Computed values

At the r2SCAN-D4/SMD//B3LYP-D4 level, the aqueous cleavage of the Al-N bond of AlF2(H2O)-NHAl(OH)2(H2O) (a cluster model of AlN) by F⁻ (3 further explicit waters, etchant at 1 mol/L, a path on which the metal first binds the new group) (remark: this method missed its lab check; the metal has fewer neighbors than in many solids, so may react far more easily than its film; the metal may hold too few waters; ωB97M-V's barriers on metals are below measured ones; forms with a further bridge, which can be much lower, were left out) shows an activation free energy at 25 °C (largest rise from the reactants or any earlier minimum) of 47.8 kJ mol⁻¹ and a log10(k_Eyring/s⁻¹) per bond at 25 °C with 1 mol/L etchant of 4.4. At the ωB97M-V/SMD//B3LYP-D4 level, the aqueous cleavage of the Si-P bond of SiF3-PH2 (a cluster model of phosphorus-doped silicon) by HF (associative pathway, 3 additional explicit waters, etchant concentration 1 mol/L) (remark: this method missed its lab check) shows an activation free energy at 25 °C (largest rise from the reactants or any earlier minimum) of 38.3 kJ mol⁻¹, a log10(k_Eyring/s⁻¹) per bond at 25 °C with 1 mol/L etchant of 6.1 and a common logarithm of the per-bond second-order rate constant k2 in L mol⁻¹ s⁻¹ (Eyring theory, 25 °C, infinite dilution) of 6.1. According to LC-ωPBE-D3(BJ)/SMD//B3LYP-D4, the aqueous cleavage of the Si-Si bond of SiH2-Si on an edge of a ten-atom silicon cage capped with H, as on a (100) face (a cluster model of silicon), by water (helped by H3PO4) (3 additional explicit water molecules, 1 M etchant, direct pathway without adduct formation) (remark: this method missed its lab check) has an activation free energy at 25 °C (largest rise from the reactants or any earlier minimum) of 139.9 kJ mol⁻¹ and a log10(k_Eyring/s⁻¹) per bond at 25 °C with 1 mol/L etchant of -11.7. At the ωB97M-V/SMD//B3LYP-D4 level, the aqueous oxidation of the Si-Sb bond of SiH2(OH)-SbH2 (a cluster model of antimony-doped silicon) by H2O2 with HF (3 further explicit waters, etchant at 1 mol/L, its parts already together, an alternative to the lowest path found, multistep oxidation) (remark: this method missed its lab check) shows an activation free energy at 25 °C (largest rise from the reactants or any earlier minimum) of 101.1 kJ mol⁻¹.